First-principles data

With DFT-r2SCAN, we obtain for Cs8AuTl3In8 in R-3c an electronic part of the relative permittivity at the r²SCAN level of 9.55.